Computed values

At the DFT (PBEsol) level, α-V2O5 (Pmmn) (-3.6% biaxial strain in the (001) plane, other dimensions held) shows an electron effective mass of 3.36 m_e.

At the DFT (PBEsol) level, MnFe2Co2Ni7 (Amm2) shows a longest distance from Fe to its first shell of neighbours of 2.491 Å.

According to DFT (PBEsol), a sheet of VZrSe4 has a density of states within about 0.2 eV of the Fermi level of 0.539 states/eV per atom, a spin polarisation near the Fermi level of 81.01 % and a largest spin moment on one atom of 1.126 μB.

According to DFT (PBE), inverse perovskite Lu3InN has a formation energy of -0.96 eV/atom.

According to DFT (PBEsol), Ag2AlBC2 (P-6m2) has a volume of 11.9 Å³/atom.

According to MEAM (force field), MnFeCo3Ni3 (P-4m2) (-2% biaxial strain in the (001) plane) has an energy relative to the unstrained cell of 7.723 meV/atom and a mean in-plane stress, positive in tension of -5.648 GPa.

According to DFT (PBE), Ga4Al4N5P3 (Pm) (-1.5% uniaxial strain along [001]) has a longest distance from Ga to its first shell of neighbours of 2.293 Å and a mean transverse strain of 0.454 %.

According to DFT (PBE), CSi2N4 (P21/m) has a mean electronic relative permittivity of 4.753 and a long-wavelength refractive index (mean over directions) of 2.180.

At the DFT (PBE) level, TaVSe5 (I4mm) shows a volume of 38.1 Å³/atom.

According to PET-MAD-S 1.6 (machine-learned potential), LaAg2In (Fm-3m) (+3% biaxial strain in the (110) plane) has an energy relative to the unstrained cell of 6.894 meV/atom and a mean in-plane stress, positive in tension of 1.616 GPa.

At the DFT (PBE) level, VWO5 (I4mm) (on the lattice of ZrWO5) shows a calculated band gap of 0.00 eV.

According to DFT (PBEsol), an isolated sheet of PbI2 (-1% biaxial strain in its plane) (remark: without LO-TO splitting) has a highest zone-center phonon of 126 cm-1.